Simulation summary

| Compound | Space group | System | Theory | Result |
|---|---|---|---|---|
| diamond-cubic germanium | - | substitutional cadmium (Cd_{Ge}), on 1 of 32 sublattice sites | r2SCAN meta-GGA | unit cell dimension a 5.702 Å; average distance from the impurity site to the 4 nearest atoms 2.565 Å; relative variation of the volume per atom 1.449 % |
| AuAgCo₄Zr₆ | I4/mmm | - | MACE-MPA-0 (machine-learned potential) | Hill shear modulus 27.11 GPa; Young's modulus E in the Hill approximation 75.68 GPa; ω_max(Γ) of the simulation cell 201.6 cm-1; mixing energy relative to Zr₃Co₂Au and Zr₃Co₂Ag in the P4/mmm structure -4.163 meV atom⁻¹; polycrystalline Poisson's ratio ν (Hill average) 0.396; aggregate compressional wave velocity V_P 4.287 km/s |